## iron (Fe) (space group P6/mmm), (10-10)-oriented surface, 7.8 Å thin film
MACE-MPA-0 (machine-learned potential) results
surface energy: 2.3 J/m2
observed: Fe (bcc, Im-3m): mean surface energy 2.1 J/m²

## Y3PdAl3Si2 (space group P-62m), (10-10) surface, 5.9 Å film
PET-OMat-S (machine-learned potential) results
surface energy: 1.2 J/m2

## Cr6ScGe6(10-11) surface (space group P6/mmm), 11.5 Å thin film
BEEF-vdW results
remark: doubtful: it includes the strain energy of another functional's geometry
surface energy: 1.7 J/m2

## NiZnAl4 (space group I41/amd), (110) surface, 8.2 Å film
SevenNet-l3i5 (machine-learned potential) results
surface energy: 1.1 J/m2

## Zr5Te4 (space group I4/m), (001) surface, 3.8 Å film
DFT (PBEsol) results
surface energy: 1.3 J/m2

## Al2C(10-10) surface (space group P6_3/mmc), 13.5 Å thin film
DFT (PBEsol) results
surface energy: 1.3 J/m2

## GaPt3Fe(010) surface (space group C2/c), 14.5 Å thin film
hybrid DFT (HSE06) results
remark: doubtful: it includes the strain energy of another functional's geometry
surface energy: 1.9 J/m2

## mercury (Hg) (space group P6_3/mmc), (10-10)-oriented surface, 11.0 Å thin film
HISS results
remark: doubtful: it includes the strain energy of another functional's geometry
surface energy: 0.2 J/m2

## SnZn2Sb2 (space group I4cm), (100) surface, 12.5 Å film
BLYP results
remark: doubtful: it includes the strain energy of another functional's geometry
surface energy: 0.1 J/m2

## Al2In2P3As(11-20) surface (space group P3m1), 8.1 Å thin film
hybrid DFT (HSE06) results
surface energy: 0.7 J/m2

## Ga2AgPtSr(100) surface (space group P4/nmm), 4.4 Å thin film
hybrid DFT (HSE06) results
remark: doubtful: it includes the strain energy of another functional's geometry
surface energy: 0.9 J/m2

## Ga2Sr2BaSi2(100) surface (space group Immm), 10.4 Å thin film
DFT (r2SCAN) results
surface energy: 0.9 J/m2